DFT results

Task: estimate the DFT (PBEsol) result for a neutral copper-on-palladium antisite defect (next to 11 Cu and 1 Pd) in Cu$_{13}$Pd$_3$ (Amm2) (32-atom supercell, Pd-rich conditions).
Answer: defect formation energy 0.4 eV

Task: estimate the HISS result for the (100) surface plane of GaZn$_3$Ca (I4mm) (6.3 Å thick layer).
Answer: computed band gap 0.0 eV

Task: estimate the AM05 result for the (100) surface plane of CuNiLaSi$_2$ (I-4m2) (8.2 Å thick layer) (remark: doubtful: it includes the strain energy of another functional's geometry).
Answer: surface energy 1.8 J/m2

Q: What does MACE-MPA-0 (machine-learned potential) give for a neutral arsenic-site vacancy in Al$_6$P$_4$AsSb (Pm) (48-atom supercell, elemental reference states)?
A: The defect formation energy is 3.2 eV.

Task: estimate the WC result for NaBa3P (P63/mmc) (remark: doubtful: it includes the strain energy of another functional's geometry).
Answer: energy of formation -0.5 eV/atom

Task: estimate the r²SCAN+rVV10 result for MnMgF$_4$ (C2/c).
Answer: largest spin moment on one atom 4.440 μB

Task: estimate the HSE06 hybrid DFT result for the (110) surface plane of AlHfC$_2$ (P4/mmm) (6.8 Å thick layer).
Answer: computed band gap 0.0 eV

Q: What does DFT (PBEsol) give for mercury-site aluminum (site 2 of 2) in HgCuSeBr (Pmma) (1 out of 8)?
A: The substitution energy is -0.1 eV.

Q: What does HISS+SOC give for the (110) surface plane of CaBa$_2$TeO$_6$ (Fm-3m) (5.9 Å thick layer)?
A: The ionization energy is 6.6 eV.

Task: estimate the DFT (PBEsol) result for the (010) surface plane of Al$_2$MgBa$_2$As$_4$ (C2/m) (4.0 Å thick layer).
Answer: ionization energy 3.7 eV

Q: What does r2SCAN meta-GGA give for β-magnesium molybdate (C2/m)?
A: The energy of formation is -2.5 eV/atom.
In the lab, it shows a formation enthalpy of -1400.4 kJ/mol (monoclinic, 298 K).

Task: estimate the WC result for the (100) surface of CaBiS2Cl (C2/m) (6.6 Å film).
Answer: electron affinity 4.0 eV

Q: What does HSE06 hybrid DFT give for the (101) surface plane of Ir$_4$Ti$_4$Zr$_5$ (I4/m) (7.9 Å thick layer)?
A: The computed band gap is 0.0 eV.

Task: estimate the DFT-LDA result for the (010) surface plane of HCdOF (Pmn2$_1$) (11.0 Å thick layer).
Answer: ionization energy 7.1 eV

Q: What does mBEEF give for Ni$_2$CoTiSi$_2$ (P2$_1$/m) (remark: doubtful: it includes the strain energy of another functional's geometry)?
A: The energy of formation is -0.6 eV/atom.

Q: What does PBEsol+DMFT give for lanthanum-site zirconium in FeRuLaP$_2$ (I-4m2) (1 out of 5)?
A: The largest lasting moment of a d shell in the paramagnet is 0.189 μB and the largest instantaneous moment of a d shell is 1.692 μB.